First-principles data

| compound | space group | case | method | remark | result |
|---|---|---|---|---|---|
| Ti3VCN3 | R3m | O substituting for N (site 2 of 3), 1 in 12 | r2SCAN | - | density of states within about 0.4 eV of the Fermi level 0.390 states/eV per atom |
| potassium silver arsenide K3Ag3As2 | No. 166 | - | LAK | - | hole mass (harmonic mean over directions) 0.712 m_e |
| BaLaNO | R3m | (11-20) surface, 7.5 Å film | r²SCAN+rVV10 | - | ionization potential 2.24 eV |
| Sc2SiSe | Cmcm | (001) surface, 7.4 Å film | r2SCAN | - | work function 3.45 eV |
| Cu4Zn2Si2TeSe7 | P1 | - | HSE06 | - | formation energy -0.51 eV per atom |
| Au5Cu4Ga2 intermetallic | No. 12 | - | PBEsol | - | volume 14.7 Å³ per atom |
| AgCuHgGeS4 | No. 82 | point defect Pt_Cu, site fraction 1/4 | r2SCAN | - | lattice constant a 5.629 Å; lattice constant c 10.94 Å; mean distance from the doped site to its 4 nearest neighbours 2.348 Å; change in volume per atom 1.129 % |
| Ca2Pd5PtAl4 | Cmmm | - | SevenNet-0 (machine-learned potential) | doubtful: the cell and its end members may not have kept one structure | energy of mixing from CaPt3Al2 and CaPd3Al2 in the P6/mmm structure -4.942 meV/atom |
| GeO2 | Ima2 | Bi substituting for Ge, 1 in 12 | r2SCAN | - | net spin moment of the cell 1 μB; largest spin moment on one atom 0.343 μB |
| Ge2O3 | - | point defect Se_O in a sheet, site fraction 1/18 | r2SCAN | doubtful | ionization potential 6.01 eV |
| InGa7Te2Se6 | No. 156 | point defect H_i^0, 48-site supercell | SCAN+rVV10 | - | calculated widest gap near the Fermi level 0.277 eV; calculated gap between filled and empty levels 0.000 eV |
| indium gallium selenide InGaSe3 | No. 36 | free-standing 2D crystal, 1-layer slab | r²SCAN+D3(BJ) | - | formation energy -0.65 eV per atom |